DFT results

Q: What does r²SCAN give for TiZnHo2O6 in #14?
A: The volume per atom is 11 Å3/atom.